Computed values

GGA-PBEsol run on Y2BiTe [R-3m] finished: bulk modulus = 63 GPa
r²SCAN run on rutile-type PdF2, (0 0 1) face, 5.2 Å slab finished: density of states within about 0.2 eV of the Fermi level = 0.699 states/eV per atom
HSE06 run on GdLa2O3 [#164], (10-10) face, 9.2 Å slab finished: net moment = 1.22 μB/atom
r²SCAN+SOC run on Hf3Ti2C2N3 [#166], neutral point defect V_C, supercell size: 40 atoms, reference: pure elements (remark: doubtful: it includes the strain energy of another functional's geometry) finished: defect formation energy = 1.67 eV
r²SCAN+D3(BJ)+SOC run on LaAuAs [#194], point defect Pt_Au, on 1 of 8 sublattice sites finished: density of states within about 0.4 eV of the Fermi level = 0.595 states/eV per atom
GGA-PBEsol run on Cs2BiF6 [#164], (10-10) face, 16.8 Å slab finished: surface energy = 0.13 J/m2
HSEsol run on HfZrCN [#156], (11-20) face, 6.4 Å slab (remark: doubtful: it includes the strain energy of another functional's geometry) finished: surface energy = 3.09 J/m2
GGA-PBEsol run on ordered Hf0.125Zr0.875N [#187], point defect S_N (site 1 of 4), 3.12% S doping finished: density of states within about 0.4 eV of the Fermi level = 0.272 states/eV per atom